hybrid DFT (HSE06) predicts that an added Cl atom (bonded to 1 Ga at 2.26 Å; 0.5 Å into the amorphous Al2O3 from the interface) at a Ga dangling bond (backed by two As and one O) with added Cl (charge 0; 0.1 Å into the In0.5Ga0.5As from the interface) in a stack of Al2O3 on the cation-terminated In0.5Ga0.5As(001) surface (remark: one small model of the interface; the alloy is an ordered stand-in) has an IAO partial charge on Cl in the ground state of -0.26 e.